Computed values

alpha-cristobalite SiO2 (101) surface carrying 4.9 × 10¹⁴ single silanols/cm², gain peak (mostly the O-H stretch of hydrogen-bonded OH bonded to Si) in the infrared difference spectrum (after less before, reacting groups only, field normal to the surface, 20 cm-1 line width) of the step O-MoCl4* + H2O → O-MoCl3(OH)* + HCl (earlier: MoCl5 binds at O-H and loses Cl as HCl), cell area 1.6 nm² by r2SCAN+rVV10 (remark: not checked against measurements; the product may have lower forms) -> IR intensity gain per cell, expressed as a single line of equal peak height 110 km/mol